| Formula | Symmetry | Case | Functional | WF [eV] | experiment |
|---|---|---|---|---|---|
| CV2(11-20) surface | P-3m1 | t_film = 7.2 Å | PBEsol | 3.79 | - |
| B31 NiSi(100) surface | - | t_film = 7.8 Å | PBE | 4.84 | NiSi (Pnma): work function = 4.82 eV |